Within B3LYP-D4/C-PCM with no outer waters, ZnF3(OH)²⁻ (aq) (tetrahedral, spin multiplicity 1) is found to have a O-H bond length of the most positive H of 0.968 Å, a zero-point energy of 41.0 kJ/mol and a coordination number of Zn of 4.
Within B3LYP-D4/C-PCM with no outer waters, [Fe(NH3)5(H2O)]²⁺(aq) (octahedral, S = 2) is found to have a O-H bond length of the most positive H of 0.970 Å, a zero-point energy of 556.2 kJ/mol and a coordination number of Fe of 6.
Within B3LYP-D4/C-PCM with no outer waters, [Cu(HO2)(H2O)4]⁺(aq) (square pyramidal, doublet, ligand bound by 1 O, protonated at O; ligand, in any protonation state: peroxide) is found to have a O-H bond length of the most positive H of 0.972 Å, a zero-point energy of 302.2 kJ/mol and a coordination number of Cu of 5.
aqueous [Ga(C3H6NO2)(H2O)4]²⁺ (octahedral, singlet, ligand bound by 1 amine N and 1 carboxyl O; ligand, in any protonation state: L-alaninate) was studied in B3LYP-D4/C-PCM with no outer waters, where its O-H bond length of the most positive H equals 0.974 Å, its zero-point energy equals 525.0 kJ/mol and its coordination number of Ga equals 6.